Within vdW-DF2, the (10-10) surface of Li3LaAs2 (P-3m1) (14.9 Å film) (remark: doubtful: it includes the strain energy of another functional's geometry) is found to have a surface energy γ of 1.1 J/m2.
Within DFT (PBEsol), monoclinic InGa2P3 (C2/m, no. 12) is found to have a hole effective mass mh* harmonically averaged over directions of 0.202 m_e.
tetragonal Co3NiPt4 (I4/mmm, no. 139) was studied in DFT (PBEsol), where its density of states within about 0.4 eV of the Fermi energy equals 1.261 states/eV per atom, its near-EF spin polarization equals -53.05 %, its largest local spin magnetic moment μ_spin equals 1.847 μ_B, its magnetocrystalline anisotropy energy (MAE, easy axis positive) equals 0.763 meV/atom, its Ku equals 9.470 MJ/m³ and its orbital moment of the most magnetic element equals 0.094 μ_B.
Within hybrid DFT (HSE06), the hexagonal Ca2PdAl3(10-10) surface (P63/mmc, no. 194) (9.7 Å thick) is found to have a WF of 3.0 eV.
cubic TiCo (Pm-3m, no. 221) was studied in r²SCAN-L, where its density of states within about 0.4 eV of the Fermi energy equals 0.789 states/eV per atom, its near-EF spin polarization equals 51.19 % and its largest local spin magnetic moment μ_spin equals 1.046 μ_B.
Within r²SCAN+D3(BJ), ZrTiTe2Se2 (P2/m) is found to have an E_f of -1.2 eV atom⁻¹.
Within hybrid DFT (HSE06), orthorhombic AgCuIn4 (Fmmm, no. 69) is found to have a density of states within about 0.4 eV of the Fermi energy of 0.305 states/eV per atom.
Within BLYP, Al_Ga in hexagonal Y2IrGa3 (P63/mmc, no. 194) (sublattice concentration 1/18) is found to have a density of states within about 0.4 eV of the Fermi energy of 0.553 states/eV per atom.
Within BEEF-vdW, tetragonal ZrPd5Zn4 (P4/mmm, no. 123) (remark: doubtful: it includes the strain energy of another functional's geometry) is found to have an E_f of -0.5 eV atom⁻¹.
The (110) surface of MnCo5 (P4/mmm) (6.9 Å film) was studied in hybrid DFT (HSE06), where its near-EF spin polarization equals -5.62 % and its largest local spin magnetic moment μ_spin equals 4.173 μ_B.
Within hybrid DFT (HSE06), V_In^0 (next to 2 S and 2 Se) in tetragonal CuIn5S4Se4 (P-42m, no. 111) (28-atom cell, chemical potentials of the pure elements) (remark: doubtful: it includes the strain energy of another functional's geometry) is found to have a formation enthalpy of 4.6 eV.
tetragonal Ca2BiF (P4/nmm, no. 129) was studied in hybrid DFT (HSE06), where its E_f equals -2.1 eV atom⁻¹.